| formula | space group | case | theory | calculated electronic band gap [eV] | experiment |
|---|---|---|---|---|---|
| monoclinic NiTa5 | P2/m | - | HSE | 0.00 | - |
| rhombohedral NiHfSi4 | R-3m | - | r²SCAN | 0.00 | - |
| tetragonal Sn2ZnLaSi | I4mm | constrained to the LaZnAl2Si lattice | r²SCAN-L | 0.00 | - |
| orthorhombic MgTe | Pmmn | - | r²SCAN | 3.02 | MgTe (phase not stated): band gap 3.49 eV |